First-principles data

- scrutinyite-type SnO₂, [001] axis strained uniaxially by +1.2%: PBEsol photon energy at which the absorption coefficient reaches 10 μm⁻¹ 3.357 eV, optical reflectivity at a wavelength of 589 nm 15.54 %, n(589 nm) 2.284, imaginary refractive index (589 nm) 0.178, n(193 nm) 2.260, imaginary refractive index (193 nm) 0.758; vs lab value: unstrained SnO2 (tetragonal, P42/mnm): refractive index = 1.996 (at 589 nm)
- KAs4N3O6 [P6/mmm]: SOGGA photon energy at which the absorption coefficient reaches 10 μm⁻¹ 3.849 eV, optical reflectivity at a wavelength of 589 nm 13.14 %, n(589 nm) 2.137, imaginary refractive index (589 nm) 0.000, n(193 nm) 2.066, imaginary refractive index (193 nm) 1.382
- InPbGaF₆ [P312, no. 149]: SOGGA11-X photon energy at which the absorption coefficient reaches 10 μm⁻¹ 5.764 eV, optical reflectivity at a wavelength of 589 nm 5.497 %, n(589 nm) 1.613, imaginary refractive index (589 nm) 0.000, n(193 nm) 2.082, imaginary refractive index (193 nm) 0.492
- Cu₂ZnSiTe₄ [Aem2, no. 39]: HSE06 photon energy at which the absorption coefficient reaches 10 μm⁻¹ 1.950 eV, optical reflectivity at a wavelength of 589 nm 34.30 %, n(589 nm) 3.695, imaginary refractive index (589 nm) 0.673, n(193 nm) 1.913, imaginary refractive index (193 nm) 2.371
- Pb3CdSe4 [Amm2], at 3 GPa: evGW0@PBEsol photon energy at which the absorption coefficient reaches 10 μm⁻¹ 1.767 eV, optical reflectivity at a wavelength of 589 nm 49.11 %, n(589 nm) 5.153, n(193 nm) 1.166, imaginary refractive index (193 nm) 1.988
- CaWS4 [I41/a]: HSE06 photon energy at which the absorption coefficient reaches 10 μm⁻¹ 2.460 eV, optical reflectivity at a wavelength of 589 nm 27.46 %, n(589 nm) 3.201, imaginary refractive index (589 nm) 0.046, n(193 nm) 2.164, imaginary refractive index (193 nm) 1.512
- AgNaIn₂Te₄ [I-42m, no. 121]: PBEsol photon energy at which the absorption coefficient reaches 10 μm⁻¹ 1.492 eV, optical reflectivity at a wavelength of 589 nm 29.50 %, n(589 nm) 3.166, imaginary refractive index (589 nm) 0.779, n(193 nm) 1.177, imaginary refractive index (193 nm) 2.030
- YScCu₂Te₄ [P2/m, no. 10]: HSE06 photon energy at which the absorption coefficient reaches 10 μm⁻¹ 1.839 eV, optical reflectivity at a wavelength of 589 nm 39.17 %, n(589 nm) 4.054, imaginary refractive index (589 nm) 1.056, n(193 nm) 2.022, imaginary refractive index (193 nm) 1.842
- Mg2Zn2S3Se [R3m]: HSE06 photon energy at which the absorption coefficient reaches 10 μm⁻¹ 4.602 eV, optical reflectivity at a wavelength of 589 nm 14.63 %, n(589 nm) 2.239, imaginary refractive index (589 nm) 0.000, n(193 nm) 3.080, imaginary refractive index (193 nm) 1.321
- TiSeS₄ [P2/m, no. 10]: LDA photon energy at which the absorption coefficient reaches 10 μm⁻¹ 0.945 eV, optical reflectivity at a wavelength of 589 nm 37.06 %, n(589 nm) 3.258, imaginary refractive index (589 nm) 1.605, n(193 nm) 0.774, imaginary refractive index (193 nm) 1.782
- AgCuIn₂Te₄ [I-42m, no. 121]: HSE06 photon energy at which the absorption coefficient reaches 10 μm⁻¹ 1.760 eV, optical reflectivity at a wavelength of 589 nm 33.06 %, n(589 nm) 3.395, imaginary refractive index (589 nm) 0.985, n(193 nm) 1.711, imaginary refractive index (193 nm) 2.070
- AgPS₃ [Immm, no. 71]: HSE06 photon energy at which the absorption coefficient reaches 10 μm⁻¹ 4.042 eV, optical reflectivity at a wavelength of 589 nm 13.55 %, n(589 nm) 2.165, imaginary refractive index (589 nm) 0.000, n(193 nm) 2.325, imaginary refractive index (193 nm) 0.867